formula; space group; theory; DOS at the Fermi level [per eV per atom]
Ta3Mn2Ru; P4/mmm; r2SCAN meta-GGA; 0.35
FeCoP2; P21/m; r2SCAN meta-GGA; 0.23
polarite (BiPbPd₂); -; r2SCAN meta-GGA; 0.36
Ni₁₀TaCa; Pmmm; r2SCAN meta-GGA; 0.76
Am4O3Br4; Pmm2; r²SCAN+rVV10; 0.63
In₂Ba₃; I4/mmm; r2SCAN meta-GGA; 0.42
InNiCe; P6̄2m; r2SCAN meta-GGA; 1.41
ZnRh₂Ta; I4/mmm; r2SCAN meta-GGA; 0.68
Pt2Ga; Pmma; r2SCAN meta-GGA; 0.15
FeNi; Pmmn; r2SCAN meta-GGA; 0.68
PdTe₂Se; P1̄; r²SCAN+rVV10; 0.31
Rh₆Sr₂P₅; I4/mmm; r2SCAN meta-GGA; 0.40